Computed values

Crystal, Space group, Case, Functional, Remark, Result
Rh5Si3(010) surface, "Pbam, No. 55", 10.1 Å thin film, DFT-LDA, doubtful: it includes the strain energy of another functional's geometry, specific surface energy 2.61 J m⁻²
In2Al, "C2/c, No. 15", -, HISS, -, theoretical band gap 0.00 eV
AgAuSnS2Te, "Cc, No. 9", -, PET-OMAD-S+D3(BJ) (machine-learned potential), -, highest Gamma-point phonon wavenumber of the calculated cell 406.8 cm-1
Rh2NiGa3(101) surface, "P4/mmm, No. 123", 11.3 Å thin film, MACE-MPA-0 (machine-learned potential), -, specific surface energy 1.62 J m⁻²
Sc5C(11-20) surface, "R-3m, No. 166", 4.9 Å thin film, HSE06 hybrid DFT, -, theoretical band gap 0.00 eV
Ta2Nb3Ru(010) surface, "Cmmm, No. 65", 20.4 Å thin film, r2SCAN meta-GGA, -, mean density of states in a window of roughly ±0.2 eV centred on E_F 0.766 states/eV per atom
SnMoSe4, "Cm, No. 8", "neutral vacant tin site (Va(Sn)), 36-atom simulation cell, with respect to the elemental phases", r²SCAN+rVV10, -, formation energy 1.48 eV
Ba6Os2N6O, "R-3, No. 148", "neutral vacant osmium site (Va(Os)), supercell of 30 atoms", HSE06 hybrid DFT, -, total spin moment m_s of the cell 2 μ_B; largest local spin magnetic moment μ_spin 0.530 μ_B